[r2SCAN] cubic TaVRuAl [F-43m, No. 216], neutral Ta vacancy, 32-atom cell: mean outward shift of the defect site's first shell of neighbours = -0.121 Å, largest shift of a host atom = 0.317 Å